[PBE0] GaBAl10N12 (P1) (remark: doubtful: it includes the strain energy of another functional's geometry): energy of mixing from GaAl5N6 and BAl5N6 in the Cm structure = 12.42 meV/atom